Compound; System; Method; Remark; gas-phase electronic contribution to the activation free energy at 25 °C [kJ/mol]; Continuum solvation correction ΔΔG_solv to the free-energy barrier at 25 °C [kJ/mol]; Zero-point correction to the Gibbs free energy barrier at 25 °C [kJ/mol]; Thermal enthalpy component of the free energy barrier at 25 °C [kJ/mol]; Entropy term (-TΔS) of the free energy barrier at 25 °C [kJ/mol]
Si–O scission in SiF3–OAl(OH)3⁻ by HF2⁻ in aqueous solution (cluster model for Al-bearing silicate); associative pathway, 3 additional explicit waters, etchant concentration 1 mol/L; ωB97M-V/SMD//B3LYP-D4; "this method missed its lab check; continuum solvation is poor at so high a charge; another path, with a much lower barrier, may be taken instead; the metal has fewer neighbors than in many solids, so may react far more easily than its film; the metal may hold too few waters; forms with a further bridge, which can be much lower, were left out"; 152.3; -197.9; 17.4; -5.2; 68.7
aqueous-phase hydrolysis of the In-P linkage by water in the In(OH)2(H2O)-PH2 cluster representing InP; hydrolytic cleavage in neat water with 3 additional explicit waters; ωB97M-V/SMD//B3LYP-D4; "this method missed its lab check; the metal has fewer neighbors than in many solids, so may react far more easily than its film; the metal may hold too few waters; ωB97M-V's barriers on metals are below measured ones"; 144.3; -32.8; -15.3; -2.0; 2.6
oxidation of the Si-Si bond in the silicon cluster model SiH(SiH3)2-SiH3 by H2O2 in aqueous solution; cluster-continuum, 1 added explicit waters, etchant at 1 M, stepwise oxidative path; ωB97M-V/SMD//B3LYP-D4; this method missed its lab check; 116.5; -34.0; 5.9; -2.6; 53.2
low-k OSG Si-O scission by OH⁻(aq) with N(CH3)4⁺(aq) (cluster model Si(CH3)(OH)2-OSi(OH)3); associative route in 1 M pre-associated etchant with 3 extra explicit solvent waters; ωB97M-V/SMD//B3LYP-D4; this method missed its lab check; 59.2; 1.9; 1.0; -1.8; 4.5